Calculated properties

La6Ge2SeS3 (space group C2) was studied in PBEsol, where its formation energy per atom equals -1.77 eV per atom. Within PBEsol, HfHgCu4 (space group F-43m) is found to have a formation energy per atom of -0.18 eV per atom. Al$_{3}$Li$_{2}$NiY$_{3}$ (space group P-62m) was studied in TM (remark: doubtful: it includes the strain energy of another functional's geometry), where its formation energy per atom equals -0.31 eV per atom. Within PBEsol, Hg$_{4}$S$_{2}$SeTe (space group R3m) is found to have a formation energy per atom of -0.16 eV per atom.